germanium ditelluride (GeTe₂) (space group I4̄2d, no. 122) by Boltzmann equation in r²SCAN => fractional contribution of intermode tunnelling to κ_ph at room temperature from the phonon Boltzmann equation in r2SCAN 3.00 %, ratio of largest to smallest principal lattice thermal conductivity at room temperature from the phonon Boltzmann equation at the r²SCAN level 1.49, smallest principal value of the lattice thermal conductivity tensor at room temperature from the Boltzmann transport equation with r²SCAN 1.27 W/mK, mean fractional phonon linewidth ⟨Γ/ω⟩ at room temperature from r²SCAN 1.4 %, average κ_L (r2SCAN, 300 K) 1.48 W/mK
HfO₆SrTe (space group P312, no. 149) by r2SCAN => bulk modulus 97 GPa
Mn₃Pt₅ (space group Cmmm, no. 65) by r2SCAN => principal plasma energy ratio ħω_p,mid/ħω_p,max 0.95, flat-surface absorptance averaged over the solar spectrum 39 %, visible light transmittance of a film 10 nm thick 12 %, plasmonic figure of merit −ε′/ε″ at 633 nm 0.00, reflectivity at 633 nm 57 %, 633 nm reflectivity contrast between light polarizations 2 points
CoScSi (space group Pnma, no. 62) by PBEsol => volume per atom 14.2 A^3/atom